Simulation summary

* Cs2LiScSb2 (space group Ibam): HSE calculated band gap 1.5 eV
* Ba₅B₄O₁₀F₂ (space group #15): r²SCAN me* 1.10 m₀
* Na3Ni3IO8 (space group R-3m): r2SCAN+U Vzz(Na) -1.28 ×10²¹ V/m², (Vxx − Vyy)/Vzz at the Na site 0.31, modulus of the sodium nuclear quadrupole coupling e²Qq/h 3.22 MHz, highest-frequency Na NQR line 1.64 MHz, Vzz(Ni) -11.5 ×10²¹ V/m², (Vxx − Vyy)/Vzz at the Ni site 0.02
* C₃H₅N₃O₂ (space group #33): r2SCAN+rVV10 shifted to the HSE06 gap n∞ 1.65, electronic dielectric constant 2.71, refractive index n (λ = 589 nm) 1.67, birefringence in the long-wavelength limit 0.207, Δn at 589 nm 0.220, reciprocal dispersive power 44
* KAlP4O12 (space group C2/m): r²SCAN number of electrons in occupied 2p states per O atom 5.0, DOS-weighted average of E − E_VBM over occupied O 2p states -3.26 eV
* RhNi₂W (space group #62): r²SCAN distance between the nearest tungsten and nickel atoms 2.52 Å, distance between the nearest nickel and rhodium atoms 2.57 Å
* In₃Au₂Sr (space group #12): r²SCAN DOS(EF) (with SOC) 0.39 per eV per atom
* Cs3Ca2PaTe6 (space group C2/m): r2SCAN shifted to the HSE06 gap + SOC refractive index n for 589 nm light polarised normal to (001) 2.53, refractive index na at 589 nm 2.68, real part of the refractive index for E ∥ b at 589 nm 2.68